Task: estimate the hybrid DFT (HSE06) result for defect complex of N_O and H near the interface of amorphous Al$_2$O$_3$ on amorphous InGaZnO$_4$ (d$_{int}$ = 2.7 Å (in a-Al$_2$O$_3$, from interface #1)) (remark: one site in one model; includes a wider rearrangement of the stack; an unsure charge correction; the passivant doesn't stay bonded at the defect; its depth differs with its charge; not checked against measurements).
Answer: E$_b$ (positive if bound) vs. interstitial H 5.2 Å into amorphous Al$_2$O$_3$, E$_F$ at the valence band maximum of amorphous InGaZnO$_4$ -0.16 eV and E$_b$(H) referenced to H interstitial 5.2 Å inside a-Al$_2$O$_3$, bound > 0, E$_F$ = midgap of a-InGaZnO$_4$ 0.04 eV